Computed values

[DFT-r2SCAN] NaPd3O4 (space group Pm-3n), (211) surface, slab: large: adsorption energy of OH by r2SCAN = 0.06 eV
[r2SCAN+rVV10] Ca2MgAl (space group Fm-3m): mean surface energy of the equilibrium shape = 0.831 J/m², share of the equilibrium shape on its main form of face = 39 %, flatness of the equilibrium shape = 1, elongation of the equilibrium shape = 1, sphericity of the equilibrium shape = 0.97, formation energy of a 5 nm particle = 0.006 eV per atom
[the study of a defect (r2SCAN+rVV10, against HSE06's band edges)] Ag2 Cd1 S1 Sn1 Te3 (space group Cm), Co interstitial defect (Co_{i}): defect's formation energy in mid-gap, under the growth that favours it = 1.96 eV, interstitial's formation energy in mid-gap, from its element = 1.37 eV
[r2SCAN+rVV10] Ca3PdN (space group Pm-3m), (110) surface: work function = 2.66 eV
[G₀W₀@r2SCAN] Bi4SnTe7 (space group P-3m1), start: r²SCAN: least direct gap by G0W0 from r2SCAN = 0.64 eV, excess of the least direct gap over the band gap by G0W0 from r2SCAN = 0.00 eV
[DFT-r2SCAN] (221)-oriented B1 Ga1 Nb4 surface (space group P4/mcc): work function = 4.06 eV
[r2SCAN+rVV10] Hg5 Se4 Te1 (space group P3m1): volume = 30.1 Å³/atom
[DFT-r2SCAN] (112)-oriented Sb1 Zr2 surface (space group I4/mmm): work function = 3.81 eV
[DFT-r2SCAN] (010)-oriented Hf1 O6 Si2 surface (space group C2/c) (remark: perhaps lowered by a distortion): surface energy = 1.55 J/m2
[DD-r2SCANH with spin-orbit coupling] SrLaAgS3 (space group Pnma): calculated band gap = 3.46 eV
[DFT-r2SCAN] Cu1 In1 Mg2 Se4 (space group Cm): magnetic moment = 0.00 μB/atom
[r2SCAN+rVV10] Cd1 Li2 Si1 Te4 (space group I-4): density = 4.51 g/cm³, energy above competing phases = 5 meV/atom, cohesive energy = 3.02 eV/atom